Calculated properties

With r2SCAN, we obtain for a neutral Zn vacancy (site 2 of 3) in Zn3AsCl3 (Pm) (28-atom cell) a mean radial displacement of the defect's first coordination shell (positive outward) of -0.247 Å and a maximum displacement of a host atom from its unrelaxed position of 1.613 Å.
Calculations on a free-standing 2D crystal of monoclinic LuSbI6 (C2) (3-layer slab) with HSE06+D3 yield an ionization potential of 6.6 eV.
Calculations on Ta-site Hf (Hf<sub>Ta</sub>) (next to 4 Ga, 8 Ta and 3 Zr) in Ga<sub>2</sub>Ta<sub>3</sub>Zr (Fmm2) (1 in every 18 substituted) with PBEsol yield an average DOS within approximately ±0.4 eV of the Fermi level of 0.476 states/eV per atom.
With HISS, we obtain for Ti substituting for Sc (next to 3 As, 3 Ga and 2 Sc) in Sc10Ga3As3 (P-62m) (10% Ti) (remark: doubtful: the average over energy may be far from the value at the Fermi level itself, and can even change the other way) an average DOS within approximately ±0.4 eV of the Fermi level of 0.427 states/eV per atom.
With HSE06, we obtain for a (11-20)-oriented vanadium aluminum carbide surface (R3m) (7.2 Å slab) an average DOS within approximately ±0.2 eV of the Fermi level of 0.324 states/eV per atom.
With PBEsol, we obtain for Al<sub>4</sub>Co<sub>2</sub>CuRu (I4/mmm) an average DOS within approximately ±0.4 eV of the Fermi level of 0.407 states/eV per atom.
With HSE06+D3, we obtain for a 2D sheet of digallium pentatelluride (C2/m) (2-layer) an E<sub>vac</sub> − E<sub>CBM</sub> of 3.9 eV.
Calculations on a (11-20)-oriented slab of potassium hexafluoroplatinate(V) (t ≈ 7 Å, outermost F atoms replaced with Cl) with HSE06 yield a theoretical E<sub>gap</sub> of 0.0 eV.
With HSE06, we obtain for a neutral Si vacancy defect (v<sub>Si</sub>) (next to 9 Si, 4 Ti and 1 W) in Si<sub>8</sub>Ti<sub>3</sub>W (C222) (supercell of 24 atoms) an average DOS within approximately ±0.4 eV of the Fermi level of 0.286 states/eV per atom.
Calculations on Ag-site Cd (Cd<sub>Ag</sub>) in AgPd<sub>5</sub>Si (P4/mmm) (1 in every 4 substituted) with HISS yield an average DOS within approximately ±0.4 eV of the Fermi level of 0.238 states/eV per atom.
With PET-OMat-S (machine-learned potential), we obtain for a (11-20)-oriented C<sub>2</sub>NbTa<sub>2</sub>W surface (P3m1) (4.6 Å slab) an E<sub>surf</sub> of 3.2 J m-2.
Calculations on IrBiS (Pca21) with SevenNet-l3i5+D3(BJ) (machine-learned potential) yield a formation energy from the elements of -0.4 eV atom⁻¹.